First-principles data

| Formula | Symmetry | Theory | Result |
|---|---|---|---|
| HfIn2N2 | R-3m, No. 166 | rVV10 | arithmetic mean of the Voigt and Reuss shear moduli 19.61 GPa; Hill-averaged Young's modulus 52.00 GPa; elastic tensor component C11 173.2 GPa; elastic tensor component C12 73.66 GPa; elastic tensor component C13 10.57 GPa |
| Pb4SnTe5 | C2/m, No. 12 | GFN1-xTB (tight binding) | arithmetic mean of the Voigt and Reuss shear moduli 52.47 GPa; Hill-averaged Young's modulus 133.7 GPa; ν_VRH 0.274; aggregate compressional wave velocity V_P 4.308 km s⁻¹; polycrystalline transverse sound velocity 2.405 km s⁻¹; Debye temperature derived from elastic moduli 259.4 K |
| O8SnV3 | Immm, No. 71 | MACE-MPA-0 (machine-learned potential) | arithmetic mean of the Voigt and Reuss shear moduli 91.67 GPa; Hill-averaged Young's modulus 241.7 GPa; frequency of the highest optical mode at Γ in the computed cell 729.5 1/cm; ν_VRH 0.318; aggregate compressional wave velocity V_P 8.222 km s⁻¹; polycrystalline transverse sound velocity 4.245 km s⁻¹ |
| Ca2AuO2I | R-3m | PET-MAD-S 1.6 (machine-learned potential) | arithmetic mean of the Voigt and Reuss shear moduli 23.77 GPa; Hill-averaged Young's modulus 62.65 GPa; elastic tensor component C11 99.56 GPa; elastic tensor component C12 43.69 GPa; elastic tensor component C13 30.81 GPa; elastic tensor component C33 106.7 GPa |